When trigonal PbHgTeO6 (P-31c, no. 163) is calculated with DFT (r2SCAN), the enthalpy of formation is -0.86 eV atom⁻¹.

When triclinic BaCu(SO4)2 (P-1, no. 2) is calculated with r²SCAN+U, the enthalpy of formation is -1.91 eV atom⁻¹.

We ran r²SCAN+U+rVV10 on rhombohedral NaTl2VBr6 (R-3, no. 148) and found that its enthalpy of formation is -1.15 eV atom⁻¹.

When orthorhombic Y3Ga5 (Pnma, no. 62) is calculated with DFT (r2SCAN), the enthalpy of formation is -0.74 eV atom⁻¹.

When monoclinic CuNbSe2 (P21/m, no. 11) is calculated with DFT (r2SCAN), the enthalpy of formation is -0.70 eV atom⁻¹.

When monoclinic C18H16N2S2 (P21/c, no. 14) is calculated with r²SCAN+rVV10, the enthalpy of formation is 0.01 eV atom⁻¹.

We ran DFT (r2SCAN) on rhombohedral Y4NiRu2 (R-3m, no. 166) and found that its enthalpy of formation is -0.29 eV atom⁻¹.

We ran DFT (r2SCAN) on Mg3Pt7 (C2/m) and found that its enthalpy of formation is -0.67 eV atom⁻¹.